Calculated properties

Compound, Space group, System, Functional, Remark, Result
monoclinic hafnium oxide, -, "Ti_Hf–F_i pair, charge -2, spin 1/2, about C1 symmetry, nucleus: Hf with 7 O at 2.04 to 2.25 Å, 3.47 Å from the atom with the most spin", DD-PBE0 on HSE06 geometries, -, local spin population from Voronoi analysis 0.002 electrons
ALD surface step MoOCl4* + Al* → MoOCl3* + AlCl* on Mo(321) with 5.4 nm⁻² of preadsorbed Al, -, 1.11 nm² cell, rev-vdW-DF2, "this method missed its lab check on clean surfaces' barriers; an adsorbed state may be short-lived; it may split as it lands; only an estimate, as no saddle converged", activation energy Ea (reference: reactants adsorbed separately) 0.45 eV
monoclinic zirconia, -, "C_O–Nb_Zr pair, in its lowest form at each charge", DFT-HSE06, its two charges lie on unlike sites or axes; not checked against measurements, (-1/+3) defect level above the top of the valence band 2.75 eV; ∂(ε(+3/-1) − E_VBM)/∂P -2 meV/GPa; ∂(E_CBM − ε(+3/-1))/∂P -2 meV/GPa
clean Ru(0001) surface, -, "band of the C-C stretch of CH bonded to two C and Ru (mixed with the bend of CH bonded to two C and Ru; the 2nd highest in wavenumber of 5 such; 2 modes per cell) at the reacting site after the step RuCp2 → Ru(C5H5)* + C5H5*, 1.0 nm² cell", rev-vdW-DF2, not checked against measurements; the product may have lower forms, infrared intensity per cell for polarization perpendicular to the surface 0.0 km/mol
bare MgO(100), -, "reaction TiCl4 → TiCl3* + Cl* (dissociative adsorption), 1.41 nm² cell", r²SCAN+rVV10, the saddle covers only part of the step, "zero-point correction to Ea from the adsorbed state -0.02 eV; zero-point vibrational energy (ZPVE) correction to the TS energy, relative to the separated reactants 0.00 eV"
amorphous SiO2 with 4.1 F/nm², -, "etch step (*O)SiF3 + CF3(g) → *O• + SiF3(CF3)(g) (CF3• breaking the last Si-O back bond, from the Si side; once the site has reacted with 2 HF), at a site where one Si atom starts bonded to F at 1.56, F at 1.57, F at 1.57, O at 1.60 Å, 1.45 nm² cell", transition-state theory on r²SCAN+rVV10, "this method missed its lab check on barriers; a lower path may exist; one patch of a glass that a learned potential made; one site of one small amorphous model; semilocal DFT tends to lower or remove radicals' barriers; the products lie above the transition state; the surface is metastable, as it has a lower form", "log10 of the gas-surface reaction rate per open site in s⁻¹ at 1 Torr and 25 °C, gas phase as the initial state -48.3; log10 of the gas-surface reaction rate per open site in s⁻¹ at 1 Torr and 250 °C, gas phase as the initial state -27.5; log10 of the gas-surface reaction rate per open site in s⁻¹ at 1 Torr and 600 °C, gas phase as the initial state -16.2; log10 of the rate constant (s⁻¹) from the adsorbed state at 25 °C -41.7; log10 of the rate constant (s⁻¹) from the adsorbed state at 250 °C -19.4; log10 of the rate constant (s⁻¹) from the adsorbed state at 600 °C -7.5"
amorphous oxide with a metal composition of In:Ga:Zn = 2:1:2, -, "O atom (bonded to 2 In and 1 Zn; 2.94 Å from the defect) at an O vacancy (charge +2; the missing O was bonded to 1 In, 1 Ga and 2 Zn; nearest metals Ga at 2.1 Å, Zn at 2.4 Å, In at 2.6 Å, Zn at 2.8 Å and In at 3.1 Å)", DFT-r2SCAN, such values missed their lab check; a learned potential made the glass; includes a lasting rearrangement of the glass, ¹⁷O quadrupolar coupling constant C_Q 4.89 MHz; EFG asymmetry parameter η 0.27
HZO, "Pc, monoclinic", "La_Hf–Y_Hf pair, polar orthorhombic phase, Hf and Zr in alternate (001) planes, charge -1, spin 1/2, about C1 symmetry, nucleus: O with 1 O at 2.13 Å, 1 Hf at 2.19 Å, 2 Zr at 2.19 to 2.28 Å and 1 Y at 2.38 Å, 2.13 Å from the atom with the most spin", DFT-HSE06, this charge is never the stable one, "¹⁷O isotropic hyperfine coupling constant -69.5 MHz; axial component of the ¹⁷O hyperfine tensor, (A∥ − A_iso)/2 -61.9 MHz; ¹⁷O CQ -6.17 MHz; EFG asymmetry parameter η 0.35; local spin population from Voronoi analysis 0.379 electrons; Ns↑ − Ns↓ in the atom's PAW sphere 0.011 electrons"
"HCl-dosed-and-adsorbed Ge(100)(2×1)-H (one H atop each dimer atom, 3.1 HCl taken up per nm²)", -, "reaction HCl(g) → HCl(surface, split or whole), 1.28 nm² cell", HSE06//r²SCAN+rVV10, "r2SCAN+rVV10 missed its lab check on metals; a rebuilt layer, which a real surface needn't reach", "integral reaction energy at this coverage, averaged from zero coverage -0.29 eV; coverage-averaged reaction energy, 2.3 nm⁻² → this coverage -0.08 eV"
cubic boron nitride, -, "Be_B–H_i pair, in its lowest form at each charge", DFT-HSE06, not checked against measurements, "relaxation volume in charge state 0 5.1 Å3; minimum dE_f/dε over defect orientations for biaxial tensile strain in the (001) plane, charge state 0 -222 meV/%; biaxial strain coefficient of the defect formation energy ((001) plane, tensile positive), highest value over all orientations, charge state 0 -157 meV/%; dE_f/dε for uniaxial stress ∥ [110] (ε > 0 in tension, q = 0, min. over orientations) -139 meV/%; rate of change of the formation energy with uniaxial-stress tensile strain along [110], q = 0, highest value over orientations -61 meV/%"
indium gallium zinc oxide, "R3m, rhombohedral", "Ce_Ga, ordered model, charge +1, no free-carrier scattering, 1e20 defects/cm³, averaged over directions", r²SCAN + T-matrix and Boltzmann transport, "this method missed its lab check on dopants that give free carriers; the defect's scattering is probably a little low; the real, disordered material conducts heat much less well", phononic thermal conductivity kph at 200 K 30.0 W m-1 K-1; phononic thermal conductivity kph at 400 K 13.9 W m-1 K-1; phononic thermal conductivity kph at 600 K 9.13 W m-1 K-1
"Ir(111) with 0.25 ML of O in fcc hollows, (2×2)", -, "band of the Ru-O stretch of O bonded to two Ir and Ru (one mode per cell) at the reacting site after the step RuCp2 → Ru(C5H5)* + C5H5*, 1.0 nm² cell", r²SCAN+rVV10, not checked against measurements; the product may have lower forms, infrared intensity per cell for polarization perpendicular to the surface 0.1 km/mol
Rh(111) clean surface, -, "reaction Cl* + AlMe2* → AlMe2Cl (ligand's removal by a reducing agent's fragment; following AlMe2Cl → AlMe2* + Cl*; the grafted Al is bonded to three Rh of the surface), 0.99 nm² cell", RPBE//r²SCAN+rVV10, not checked against measurements; its electronic state is in doubt; r2SCAN+rVV10's magnetism here may be an artefact, ΔE_rxn (separated products) 0.78 eV; pre-desorption reaction energy (to adsorbed products) 0.03 eV; desorption energy of the gaseous product 0.75 eV
amorphous oxide with a metal composition of In:Ga:Zn = 3:2:1, -, "Zn atom (bonded to 4 O; 2.04 Å from the defect) at an O vacancy with one H 3.5 Å away (charge -1; as H on metal; the missing O was bonded to 1 Ga and 3 Zn; the metals nearest to the vacant site are Zn at 1.5 Å, Ga at 1.7 Å, Zn at 2.0 Å, In at 3.3 Å and Ga at 3.5 Å)", HSE06 on r²SCAN geometries, "such values missed their lab check; a learned potential made the glass; metals trap two of the electrons, and in HSE06 such forms are almost never as stable as charge +1", electric quadrupole interaction constant C_Q(⁶⁷Zn) -17.2 MHz
Al3O3N in non-crystalline form, -, "reaction Al-O + H2 → Al-H + H-O of one molecule with one Al-O bond, at one 1.76 Å bond picked as typical, with the attacked Al bonded to 2 O and 2 N, and the leaving O to 3 Al at angles of 93° and 137° to the bond", r²SCAN+rVV10, "barely checked against measurements; a learned potential made the glass; other bonds change too; probably about 0.2 eV too low, to judge by coupled cluster on molecules; the search is unsure in glasses with a metal; the attacked bond doesn't fully break", transition-state energy relative to the gas-phase molecule and pristine glass 2.31 eV; activation energy relative to the molecule's lowest-energy state next to the bond 1.72 eV
silicon carbide, "P63mc, hexagonal", "C primary knock-on atom (PKA), 4H polytype, on one of the polytype's inequivalent sites, bonded to 4 Si, 192-atom cell at 0 K, kicked about 3° off [000-1], 3° from pointing at a bonded neighbour, on a line that passes 0.1 Å from the Si atom 1.9 Å ahead, one trajectory after a recoil of 97.2 eV", RPBE on r²SCAN geometries, not checked against measurements, "highest potential energy of any trajectory frame, referenced to the ideal crystal 67.49 eV"